aqueous-phase reaction between CH3C(O)OOH and SiF(GeH3)3 forming CH3COOH and SiF(GeH3)2(OGeH3), 1 molar in pure water, molecules treated as undissociated, explicit solvent omitted by ωB97M-V/C-PCM//B3LYP-D4 (remark: checked against only a few measurements) => reaction free energy at 25 °C -448.0 kJ/mol
the gas-phase dissociative electron attachment e⁻ + Rh(hfac)(C2H4) → Rh(C2H4)⁻ + hfac, hfac: hexafluoroacetylacetonato by B2GP-PLYP-D3(BJ)//ωB97X-D3(BJ) (remark: not checked against measurements) => thermodynamic energy threshold E_thr at 0 K 3.64 eV
a-In-Ga-O (cation ratio In:Ga = 1:1), O atom (bonded to 1 In and 2 Ga; 3.28 Å from the defect) at an O vacancy (charge +2; the missing O was bonded to 2 In and 1 Ga; nearest metals In at 2.1 Å, In at 2.7 Å, Ga at 3.0 Å, Ga at 3.1 Å and Ga at 3.2 Å) by LAK on r2SCAN geometries (remark: such values missed their lab check; a learned potential made the glass; includes a lasting rearrangement of the glass) => oxygen-17 quadrupolar coupling C_Q 5.81 MHz
AlN (wurtzite), Ca content 25% and Ta content 12.5% of cation sites, 0 GPa, Al30Ca12Ta6N48 quasirandom supercell, single configuration by r2SCAN => longitudinal acoustic velocity along c (open circuit) 6.25 km/s
rock salt ZnO with Ti on 2.08% of the cation sites and compensating vacancies on 2.08% of the cation sites, stress-free, one quasi-random Zn46TiO48 cell by r2SCAN (remark: the same calculation in r2SCAN+rVV10 missed its lab check) => relative energy with respect to the wurtzite phase 167.5 meV per formula unit
three-Ga-backed N dangling-bond trap near Si3N4 on polar-face GaN, 0.9 Å into the GaN from interface 2, the N face, (000-1), of GaN against Si3N4, total charge 0, reaction: N• + H2 → N-H + H by r2SCAN (remark: one path at one site in one model; the released atom ends up bonded, not free; not checked against measurements) => energy at the top of the minimum-energy path relative to the unreacted neutral dangling bond and isolated H2 0.79 eV, FS energy referenced to the separated reactants, neutral dangling bond and gas-phase H2 -0.29 eV, energy of the separated products relative to the separated reactants 0.05 eV
O dangling bond (backed by one Si) near the interface of SiO2 on Si0.75Ge0.25(001) strained to Si, 5.3 Å into the amorphous SiO2 from interface 1, total charge 0, reaction: O-H + H′2 → O-H′ + HH′ by HISS (remark: one path at one site in one model; the same calculation in HSE06 missed its lab check) => TS energy vs. isolated neutral passivated site + H2(g) 3.15 eV
Ge-O bond breaking by OH⁻(aq) in GeO2 modeled as a Ge(OH)3-OGeH3 cluster, microsolvated by 3 extra waters, 1 mol/L etchant, associative route by ωB97M-V/SMD//B3LYP-D4 (remark: this method missed its lab check) => electronic energy ΔE of the prereaction complex referenced to the free reactants -84.1 kJ/mol, electronic energy of TS1 (Ge–O bond formation and H transfer) relative to the separated reactants -50.4 kJ/mol, electronic energy of the adduct intermediate relative to the separated reactants -100.0 kJ/mol, electronic energy change from the isolated reactants to transition state 2 (Ge-O bond dissociation) -54.8 kJ/mol, electronic energy of the product complex relative to the isolated reactants -78.9 kJ/mol
gas-phase dissociation WCl5(OMe2)⁻ → WCl4(OMe2) + Cl⁻ by ωB97M-V//ωB97X-D3(BJ) (remark: not checked against measurements; far from the other functionals) => dissociation energy at 0 K 2.41 eV
(CH3)3CNH2 adsorbed on Ru(0001) precovered with 1.9 (EtCp) per nm², 1.59 nm² cell by rev-vdW-DF2 => net adsorbate charge (Bader partitioning of the electron density) 0.06 e, work function change upon adsorption, ΔΦ -0.39 eV, harmonic ν_max of the adsorbate 3321 cm-1
CH3N(C)CH2* ⟶ CH2N(C)CH2* + H* at the Ni-terminated (100) facet of δ-phase Ni2Si (lattice constants b < a < c) by harmonic transition-state theory on RPBE//rev-vdW-DF2 => log10 of the forward rate coefficient in s⁻¹ at 200 °C 2.1, log10 of the forward rate coefficient in s⁻¹ at 300 °C 3.9, log10 of the forward rate coefficient in s⁻¹ at 400 °C 5.2, log10 of the reverse rate constant in s⁻¹ at 300 °C, per site at unit coverages 9.8
dipolar dissociation (DD) channel e⁻ + C2H5 → [CH2]⁻ + [CH3]⁺ + e⁻ (gas phase), parent molecule: ethyl radical by r2SCAN-D4//ωB97X-D3(BJ) (remark: not checked against measurements) => thermodynamic energy threshold E_thr at 0 K 13.65 eV
w-Al0.75Sc0.25N:La with La at 16.7% of cation sites, (0001) film, 0% epitaxial strain, one Al28Sc12La8N48 SQS supercell, single-domain state by r2SCAN+rVV10 (remark: this method missed its lab check) => effective d33 of a film clamped by its substrate, along the film normal 9.24 pm/V
the gas-phase dissociative electron attachment e⁻ + SeMe(SH) → Se(SH)⁻ + CH3 by B2GP-PLYP-D3(BJ)//ωB97X-D3(BJ) (remark: not checked against measurements) => thermodynamic energy threshold E_thr at 0 K 0.41 eV
gaseous SnF4(PMe3)⁻, doublet, anion of: tetrafluoro(trimethylphosphine)tin by ωB97X-D3(BJ) => maximum bond angle θ(F-Sn-P) 164 deg
Br-substituted m-HfO2(-111), initially bare, with 5.3 O per nm² removed and 2 Br added for each, in-plane supercell area: 1.31 nm2 by HSE06//r2SCAN+rVV10 (remark: a rebuilt layer, which a real surface needn't reach) => vacuum potential energy step change from the unmodified surface, relative to the deep-slab potential 1.62 eV